[r²SCAN+rVV10] a free-standing (110) film of 6 cation layers cut from tetragonal (P42/nmc) HfO2, indexed on a 3.6 × 3.6 × 5.2 Å cell, with 2 HCl taken up on each face per 26 Å² cell (remark: not checked against measurements): energy of the crystal that it was cut from relative to the bulk monoclinic (P21/c) phase = 127.8 meV per cation
[PBEsol on r²SCAN+rVV10 geometries] vacuum-separated ZrO₂ (110) slab containing 6 cation planes and constructed from the tetragonal structure (space group P42/nmc), hkl in the 3.6 × 3.6 × 5.2 Å cell setting, 1 HF/26 Å² adsorbed on each face (remark: not checked against measurements): energy of the crystal that it was cut from relative to the bulk monoclinic (P21/c) phase = 78.7 meV per cation